Simulation summary

formula & symmetry & case & theory & remark & result \\
\hline
amorphous In-Ga-Zn oxide (In:Ga:Zn = 4:1:1) & - & O atom (neighbours Ga at 1.85 Å (which has 4 O), Zn at 1.92 Å (5 O), In at 2.17 Å (6 O)), defect-free, quenched sample 6 & HSE06 ΔSCF on r2SCAN geometries & not checked against measurements; a learned potential made the glass & O 1s core-level binding energy shift relative to the O average in the defect-free film 0.36 eV \\
gaseous PCl4 & - & name: phosphorus tetrachloride & G0W0@ωB97X-D3(BJ)//ωB97X-D3(BJ) & not checked against measurements & binding energy of occupied level 7, counted from the highest, with levels of like energy grouped 13.6 eV; binding energy of occupied level 8, counted from the highest, with levels of like energy grouped 15.1 eV; binding energy of occupied level 9, counted from the highest, with levels of like energy grouped 15.7 eV; binding energy of occupied level 10, counted from the highest, with levels of like energy grouped 16.0 eV; binding energy of occupied level 11, counted from the highest, with levels of like energy grouped 19.8 eV; binding energy of occupied level 12, counted from the highest, with levels of like energy grouped 20.3 eV \\
1T-hafnium disulfide & - & Hf-site Na (NaHf), each chemical potential set to the energy per atom of the pure element & r2SCAN+rVV10 with HSE06 band edges & not checked against measurements & formation energy (EF = Eg/2) 5.02 eV; most stable charge state with the Fermi level at midgap -3 e \\
hexagonal boron nitride & - & Si–Be complex (SiB–BeB), at the measured lattice, charge +1, spin 1/2, about C1 symmetry, nucleus: N with 3 B at 1.44 to 1.48 Å, 2.51 Å from the atom with the most spin & HSE06 hybrid DFT & - & p-orbital spin population in the atom's PAW sphere 0.042 electrons \\
grain boundary diffusion of Mn along the Σ5 (210)[001] symmetric tilt grain boundary in fcc Rh & - & - & RPBE & the same calculation in r2SCAN missed its lab check & migration energy of the Mn–vacancy pair on Rh sites along [001] 1.10 eV; migration energy of the Mn–vacancy pair on Rh sites along [1-20] 1.35 eV; Em^[001] (Mn interstitial/interstitialcy) 0.99 eV; Em^[1-20] (Mn interstitial/interstitialcy) 1.28 eV \\
hydrogen-terminated diamond(100) (2×1), a single H on every dimer atom & - & etch step (*C)2CH2 + H(g) → (*C)CH3 + *C• (H• breaking the C-C back bond; once the site has reacted with 1 H2), 1.01 nm² slab cell & r2SCAN+rVV10 & - & interatomic C-H distance in the activated complex (bond made by the reaction) 1.40 Å; C-C interatomic distance at the saddle point, a bond the reaction breaks 1.84 Å; lower bound on the barrier's imaginary frequency along the reaction coordinate at the transition state 1227 cm-1 \\
amorphous ternary oxide containing indium and zinc in a mole ratio of 1 to 3 & - & Zn atom (bonded to 3 O and 1 H; to 5 O without the defect; 1.74 Å from the defect) at an O vacancy with one H 3.5 Å away (charge -1; as H on metal; the missing O was bonded to 1 In and 3 Zn; the metals nearest to the vacant site are Zn at 1.5 Å, Zn at 2.0 Å, Zn at 2.1 Å, In at 2.1 Å and In at 3.5 Å) & r2SCAN meta-GGA & not checked against measurements; a learned potential made the glass; it may ionize in a larger cell; metals trap two of the electrons, and in HSE06 such forms are almost never as stable as charge +1; without the cell's charged background, about 0.2 eV higher per unit of positive charge; with the core hole its sign may differ & Zn 1s binding energy shift without final-state effects, relative to the Zn average in the defect-free film 0.67 eV; initial-state Zn 1s core-level shift (CLS) from the same atom's binding energy in the pristine structure 0.47 eV \\
wurtzite-phase Al0.75Y0.25N(0001) layer between two nickel (111) contacts held at the same potential & - & sharp-interface monodomain model, 8 cation planes, ordered supercell with zigzag minority-cation chains, Ni (fcc, Fm-3m) strained to the film's in-plane cell & LDA on r2SCAN+rVV10 geometries & not checked against measurements & out-of-plane electric field Ez inside the film (negative if antiparallel to P) 2.0 MV/cm \\
purple plague & No. 225 & Al-site Y (YAl), chemical potentials bounded by the elemental phases or spontaneous vacancy formation, competing compounds not considered & optB86b-vdW on r2SCAN geometries & not checked against measurements; may not be converged with the cell's size & dissolution energy of Y from bulk Y (Au-rich) -0.23 eV; dissolution energy of Y from bulk Y (Al-rich) 0.43 eV \\
gallium arsenide & - & interstitial B (B_i), net charge -1 per defect, number density 1 x 10^20/cm^3, scattering by free charge carriers excluded & r2SCAN + T-matrix and Boltzmann transport & this method missed its lab check on dopants that give free carriers; the defect's scattering is probably a little low & average defect scattering rate of 0.5 THz phonons from the force-constant difference alone 0.27 ns⁻¹; average defect scattering rate of 1 THz phonons from the force-constant difference alone 7.5 ns⁻¹; average defect scattering rate of 1.5 THz phonons from the force-constant difference alone 82 ns⁻¹; average defect scattering rate of 2 THz phonons from the force-constant difference alone 110 ns⁻¹; average defect scattering rate of 3 THz phonons from the force-constant difference alone 120 ns⁻¹; average defect scattering rate of 4 THz phonons from the force-constant difference alone 88 ns⁻¹ \\
H interstitial near the Al2SiO5/GaN(0001) interface & - & in a-Al2SiO5, 2.8 Å from interface 2 with the N face (000-1) of GaN, relaxed with 1 O bond(s) at charge +1 and 1 Al bond(s) at charge -1 & HISS & one site in one model; its depth differs with its charge; the same calculation in HSE06 missed its lab check & U_eff = E(q+1) + E(q−1) − 2E(q) at q = 0 -3.99 eV \\
4H-SiC & P63mc & Cl on C's site next to interstitial N, in its lowest form at each charge & HSE06 hybrid DFT & not checked against measurements & lowest principal value of the force dipole tensor at defect charge q = 0 (positive when it dilates the crystal) 10.1 eV; intermediate eigenvalue of the elastic dipole tensor in charge state 0 (positive for lattice expansion) 10.1 eV; elastic dipole tensor, max. principal value (q = 0, > 0 for expansion) 50.0 eV \\
Mo_i in amorphous Y2O3 & - & in charge state +3, mean value across supercells & r2SCAN meta-GGA & a learned potential made the glass & atoms-in-molecules charge of Mo at the migration TS 1.61 e; net spin moment at the migration saddle point 3 Bohr magnetons; Mo nearest-neighbor distance at the top of the migration barrier 1.92 Å; transition-state strain energy of the glass matrix for migration 4.60 eV \\
decomposition of WBr5* to WBr4* + Br* over silicon-terminated tetragonal WSi2(112) with preadsorbed iodine (5.6 atoms/nm²) & - & slab cell with a surface area of 1.24 nm² & r2SCAN+rVV10//rev-vdW-DF2 & the same calculation in rev-vdW-DF2 missed its lab check on clean surfaces' barriers; the layer has a lower arrangement that the search missed; the surface itself rearranges; the layer rearranges into a higher form than its reference, and a lower one may exist; may include a further rebuilding of the surface; it binds differently on the clean surface & difference in gas-referenced transition-state energy between the covered and clean surfaces (covered − clean) 3.26 eV \\
a single Ni adatom on Ir(111) under 1.5% of biaxial compression & - & - & r2SCAN+rVV10 & - & d_min(adatom–Ir) at the lowest-energy adsorption site 2.44 Å; vertical distance above the outermost atom of the clean surface, at the minimum-energy site 1.91 Å; Bader charge in the most favourable adsorption site 0.35 e; absolute Hirshfeld spin moment of the adatom at its most stable site 0.95 Bohr magnetons; E_hcp − E_fcc 0.012 eV \\
Gd/F co-substituted rutile TiO2 (1 Ti-site Gd and 1 O-site F per 16 f.u.) & - & lowest-energy configuration found, relaxed at zero stress, space group Cm, ideal rutile axes a ≤ b, single domain, clamped, 0 K & r2SCAN+rVV10 with PBEsol's Born charges and ε∞ & this method missed its lab check; the rutile cell can't hold a distortion that may lower it; the cell is polar, so this may be a frozen ferroelectric's response; undoped rutile TiO2 comes out much too soft & lowest principal static k-value 53.2; second-largest principal static dielectric constant 172; maximum principal static relative permittivity 216 \\